InP (indium phosphide) [#216], (111) slab, In atom 2.22 Å beneath the outermost atom on one side of a stepped slab, thickness 20.5 Å, in-plane cell 8.35 Å × 8.35 Å, cell angle 60° by r2SCAN (remark: may depend on the slab's thickness) => Bader charge 0.91 e, shortest In-P distance 2.521 Å
TaB2 (tantalum diboride) [#191], Ni(B) defect by r2SCAN (remark: not checked against measurements; the ideal crystal is unstable in this method) => solution energy (against bulk Ni and bulk B) -0.68 eV
bare Mo(110) slab, Si atom (in C8H21N2Si; bonded to H and 2 N, and to 4 Mo of the surface) of reacted SiH2(NHtBu)2 (split into C8H21N2Si (on Mo) and H (on Mo)), θ = 0.65 nm⁻² by RPBE ΔSCF on r2SCAN+rVV10 geometries (remark: its lab check passed, but had no case like this; other products may be lower) => core-level Si 2p3/2 binding energy (from the Fermi level, calibrated to one measured line) 100.21 eV
GaN (gallium nitride), Mn(Ga)-V(Ga) pair, charge +2, spin 5/2, about Cs symmetry, nucleus: N with 3 Ga at 1.93 to 1.94 Å, 5.13 Å from the atom with the most spin by PBEsol on HSE06 geometries (remark: a state with opposed spins is lower; the ground state is unsure; not a gapped ground state in this method) => isotropic ¹⁴N hyperfine coupling a 4.83 MHz, axial ¹⁴N hyperfine coupling b (A∥ = a + 2b) 6.26 MHz, quadrupole coupling eQVzz/h of ¹⁴N 2.98 MHz, net spin on the atom (in its Voronoi cell) 0.717 electrons
elementary step H2O* → OH* + H* on the Ru(0001) surface precovered by 3.1 Me-amd nm⁻², 1.59 nm² cell, Me-amd: N,N'-dimethylacetamidinate by r2SCAN+rVV10//rev-vdW-DF2 (remark: not checked against measurements) => reaction energy (each species adsorbed separately) -0.75 eV
one scandium atom incorporated in delta-phase Ni2Si at the silicon lattice site 3.1 Å below the (100) surface terminated by nickel, cell edges b₀ < a₀ < c₀ by RPBE on rescaled rev-vdW-DF2 geometries (remark: the same calculation in rev-vdW-DF2 missed its lab check on pure metals; run without spin, though it may be magnetic; metastable, as a structure with a displaced host atom lies lower) => segregation energy (from the like site 3.5 Å deep, negative if this site is favored) -0.04 eV
antipolar o-HfO2 (Pbca) with 6.25% of cation sites occupied by Sc and 3.12% by Mo, 0 GPa, Hf29Sc2MoO64 quasirandom supercell, single configuration by r2SCAN (remark: not checked against measurements) => energy relative to the polar Pca21 phase -12.2 meV per formula unit
gas-phase reaction ZrCl4 + CH3CH2OH → Zr(CH3CH2O)Cl3 + HCl by transition-state theory with Eckart tunneling on ωB97M-V//ωB97X-D3(BJ) (remark: this method missed its lab check on rates) => log10 of the reaction probability per collision (100 °C, high-pressure limit) -4.3, log10 of the reaction probability per collision (200 °C, high-pressure limit) -4.5, log10 of the reaction probability per collision (300 °C, high-pressure limit) -4.5, log10 of the reaction probability per collision (400 °C, high-pressure limit) -4.6